First-principles data

| formula | space group | method | fundamental gap from vertex-corrected quasiparticle self-consistent GW [eV] | lowest direct QP bandgap (QSGW incl. vertex correction) [eV] | expt. |
|---|---|---|---|---|---|
| GaSe (gallium monoselenide) | No. 45 | QSGW with the vertex | 2.29 | 2.52 | GaSe (hexagonal layered): smallest direct gap = 2.2 eV; GaSe (phase not stated): band gap = 2.05 eV (298 K) |